Computed values

With DFT-r2SCAN, we obtain for Y4MgPd in F-43m a cell volume per atom of 28 Å3/atom.